Simulation summary

- Mg2CdZn3O6 [P3m1], -1.6% biaxial strain in the (10-10) plane: r2SCAN meta-GGA cell volume per atom 9.9 A^3/atom
- Ag$_2$SrTe$_2$ [I4/mmm]: vdW-DF3-opt2 formation energy -0.67 eV atom⁻¹